First-principles data

compound; space group; case; experiment; functional; result
Ti10Mo3Al7; R-3m; -; -; PBE; cell volume per atom 16 A^3/atom
InIr2Ca2; C2/c; -; -; r2SCAN; magnetic moment per atom 0.0 μ_B/atom
HgVCl4; Imma; -; -; PBE+U; magnetic moment per atom 0.0 μ_B/atom
FeKI4; P4/nbm; -; -; r2SCAN+rVV10; formation energy from the elements -0.8 eV atom⁻¹
Fe3MnLi4O8; C2/m; -; -; r2SCAN+U+V; "mean r2SCAN linear-response U 4.76 eV; average metal–ligand intersite Hubbard V from linear response (r2SCAN) 0.77 eV"
AgSiBO4; R-3m; -; -; r2SCAN+rVV10; cell volume per atom 11 A^3/atom
Ruddlesden-Popper ZrBa2O4; I4/mmm; -; -; diffusion Monte Carlo on cohesion (with LDA's fixed nodes, against r2SCAN); DMC correction to E_coh 0.01 eV atom⁻¹
CoCuSr2O4; P4_2/mcm; -; -; r2SCAN; magnetic moment per atom 0.0 μ_B/atom
Sn2ZnNa2S6; C2; -; Sn2ZnNa2S6 (orthorhombic, Fdd2): density 3.239 g/cm³ (from X-ray cell); r2SCAN+rVV10; "density ρ 3.24 g cm⁻³; E_hull (compound itself excluded from the hull) 164 meV/atom; crystal binding energy relative to isolated atoms 3.40 eV atom⁻¹"
IrNaS2; P-3m1; -; -; HSE06; calculated smallest direct gap 2.36 eV
Bi2CdCa; I4/mmm; -; -; r2SCAN; "modulus of rigidity (G) 21 GPa; Young's modulus 52 GPa"
AlSb; F-43m; -; band gap 1.6 eV (300 K); PBE; calculated bandgap energy 1.2 eV
GeSbI2; P-3m1; -; -; r2SCAN+rVV10; cell volume per atom 35 A^3/atom
Ta2VCAs; Cmcm; -; -; r2SCAN; cell volume per atom 14 A^3/atom
KAsN3; P-42m; -; -; HSE06; calculated smallest direct gap 4.02 eV
Ga2Ir; Cmcm; -; -; PBE; "density ρ 11.64 g cm⁻³; E_hull (compound itself excluded from the hull) -4 meV/atom; crystal binding energy relative to isolated atoms 4.63 eV atom⁻¹; Fermi-level density of states 0.20 per eV per atom"
W3Ta3B2P4; Amm2; no spin; -; PBE; formation energy from the elements -0.6 eV atom⁻¹
TaMn2As2F3; C2; -; -; PBE0; "calculated smallest direct gap 2.21 eV; density ρ 5.49 g cm⁻³"
MoO3H; Cmc2_1; -; -; rev-vdW-DF2; cell volume per atom 11 A^3/atom
CoSeCl; P-3m1; -; -; HSE06; calculated bandgap energy 2.1 eV
AgTlK2F6; Fm-3m; -; -; r2SCAN; formation energy from the elements -2.2 eV atom⁻¹
GeCl2; P42/mnm; -; -; rev-vdW-DF2; formation energy from the elements -0.9 eV atom⁻¹
B1 silver monobromide; -; -; formation enthalpy -100.4 kJ/mol (bromargyrite, 298 K); r2SCAN; formation energy from the elements -0.5 eV atom⁻¹
sodium tetrafluoroscandate; I4_1/amd; -; -; r2SCAN; formation energy from the elements -3.8 eV atom⁻¹